Simulation summary

Compound	Space group	Theory	Nearest neighbours (Sc–Se) [Å]	Nearest neighbours (Sc–Bi) [Å]
BiSc2Se	R-3m	DFT (r2SCAN)	2.78	2.96